* MgZnO2 (P3m1), (11-20) surface, 4.9 Å film: PBE EA 3.41 eV
* MgCdGe2P4 (I-4): PBEsol+D3 theoretical E_g 1.39 eV
* Mg4SnGeSi2N8 (P1): r²SCAN V/N 11.6 Å³ per atom
* HgSnNP (P3m1), (11-20) surface, 7.9 Å film: HSEsol EA 4.48 eV